A Ta atom occupying a Nb lattice site (site 3 of 6) in orthorhombic HfMoN8Nb6 in Pmm2 (1/12 substitution) was studied in DFT-r2SCAN, where its lattice constant a equals 2.972 Å, its lattice parameter b equals 5.584 Å, its cell parameter along the c axis equals 10.30 Å, its average distance from the dopant site to its 6 nearest neighbors equals 2.186 Å and its ΔV_atom/V_atom equals -0.032 %. Within DFT-r2SCAN, an Au atom occupying a Cu lattice site (site 2 of 3) in orthorhombic AgCu7 in Fmmm (1/28 substitution) is found to have a lattice constant a of 5.215 Å, a lattice parameter b of 7.289 Å, a cell parameter along the c axis of 10.45 Å, an average distance from the dopant site to its 12 nearest neighbors of 2.646 Å and a ΔV_atom/V_atom of 1.685 %.